{"formula": "Cu7Ag3(101)", "sg": "#123", "case": "11.2 Å thick layer", "xc": "DFT-r2SCAN", "remark": "doubtful", "electronic density of states near the Fermi level (within about 0.2 eV) [states/eV per atom]": 0.261}
{"formula": "InCu2Ag2", "sg": "#166", "xc": "PET-OMat-S (machine-learned potential)", "bulk elastic modulus [GPa]": 81}
{"formula": "Fe3Mn", "sg": "#194", "case": "Ru substituting for Fe, 1/18 substitution", "xc": "TASK", "electronic density of states near the Fermi level (within about 0.4 eV) [states/eV per atom]": 0.845, "spin polarization P close to the Fermi level [%]": -51.92, "M_tot per cell [Bohr magnetons]": 66.99, "maximum site-projected spin moment [Bohr magnetons]": 3.355}
{"formula": "AgLiC2(11-20)", "sg": "#187", "case": "5.6 Å thick layer", "xc": "HLE16", "VBM depth below vacuum [eV]": 6.98}
{"formula": "AlAg4Au5", "sg": "#123", "xc": "EAM (force field)", "remark": "doubtful: it relaxed to a cell whose proportions differ from the given one's by over 8%; without LO-TO splitting", "top zone-centre optical mode [1/cm]": 232}
{"formula": "IrSr3O6", "sg": "#12", "xc": "DFT-HSE06", "calculated energy gap [eV]": 1.60}
{"formula": "ScInAl6N8", "sg": "P3m1", "case": "neutral Sc-on-In antisite, 64-atom cell", "xc": "r2SCAN0", "calculated largest energy gap near the Fermi level [eV]": 4.283, "calculated energy separation between the highest filled and lowest empty states [eV]": 4.283}
{"formula": "ZnPd2Mg", "sg": "#123", "case": "neutral Mg monovacancy, relative to the pure elements, supercell of 32 atoms", "xc": "DFT-PBEsol", "defect formation energy [eV]": 2.21}
{"formula": "SnPbTe2", "sg": "#38", "case": "ultrathin sheet, 2L", "xc": "rev-vdW-DF2", "effective mass of electrons [m_0]": 0.10}
{"formula": "Cr4WSc", "sg": "#216", "xc": "DFT-HSE06", "bulk elastic modulus [GPa]": 244}
{"formula": "Rh14FeMo", "sg": "#123", "xc": "optPBE-vdW", "electronic density of states near the Fermi level (within about 0.4 eV) [states/eV per atom]": 1.240, "spin polarization P close to the Fermi level [%]": 2.96, "maximum site-projected spin moment [Bohr magnetons]": 2.900}
{"formula": "Zn3Cd2S2Se3", "sg": "#44", "xc": "DFT-HSE06", "calculated smallest valence-to-conduction band gap at the same k-point [eV]": 1.967}
{"formula": "ZnRh2Mg2", "sg": "#127", "case": "neutral Zn monovacancy, relative to the pure elements, supercell of 40 atoms", "xc": "DFT (LDA)", "remark": "doubtful: it includes the strain energy of another functional's geometry", "defect formation energy [eV]": 3.18}
{"formula": "CrN (chromium mononitride)", "sg": "#139", "xc": "DFT-HSE06", "calculated largest energy gap near the Fermi level [eV]": 1.622, "calculated energy separation between the highest filled and lowest empty states [eV]": 1.622, "maximum site-projected spin moment [Bohr magnetons]": 2.740, "observed": "CrN (phase not stated): ordered moment = 2.36 μB (for Cr, 4.2 K, low-temperature distorted phase, neutron diffraction)"}
{"formula": "Al7GaP3As5", "sg": "#6", "case": "neutral Al monovacancy (site 6 of 7), supercell size: 32 atoms", "xc": "DFT-PBEsol", "average outward displacement of the defect's nearest neighbors [Å]": -0.137, "largest atomic shift in the host crystal [Å]": 0.202}
{"formula": "Au8Ti", "sg": "#139", "case": "Pt substituting for Au (next to 11 Au and 1 Ti), 1/24 substitution", "xc": "DFT (LDA)", "electronic density of states near the Fermi level (within about 0.4 eV) [states/eV per atom]": 0.688}
{"formula": "Nb3W", "sg": "R-3m", "case": "(0001) surface, 4.6 Å film", "xc": "DFT-PBEsol", "vacuum work function [eV]": 3.67}
{"formula": "half-Heusler PtTiGe", "sg": "#216", "case": "Ir substituting for Ti, 1/8 substitution", "xc": "PET-OMat-S+D3(BJ) (machine-learned potential)", "substitution energy E_sub [eV]": 4.02}
{"formula": "WCo3", "sg": "Pmmn", "case": "(100) surface, 8.1 Å film", "xc": "DFT-r2SCAN", "magnetic moment [μ_B/atom]": 0.65}
{"formula": "LaPd2Ga", "sg": "R-3m", "case": "(10-10) surface, 7.6 Å film", "xc": "rev-vdW-DF2", "remark": "doubtful: it includes the strain energy of another functional's geometry", "E_surf [J/m²]": 1.36}
{"formula": "Ba2YS3", "sg": "C2/m", "xc": "DFT-PBEsol", "formation energy [eV per atom]": -2.13}
{"formula": "ZnFr2Te2", "sg": "#15", "case": "neutral Zn monovacancy, supercell size: 30 atoms", "xc": "DFT-HSE06", "calculated largest energy gap near the Fermi level [eV]": 1.503, "calculated energy separation between the highest filled and lowest empty states [eV]": 0.702, "M_tot per cell [Bohr magnetons]": 2, "maximum site-projected spin moment [Bohr magnetons]": 0.270}
{"formula": "GaAg2Ca4", "sg": "#166", "xc": "DFT-r2SCAN", "formation energy [eV per atom]": -0.29}
{"formula": "SnPbSSe", "sg": "#11", "case": "Te substituting for Se, 1/8 substitution", "xc": "MACE-MPA-0 (machine-learned potential)", "substitution energy E_sub [eV]": 0.43}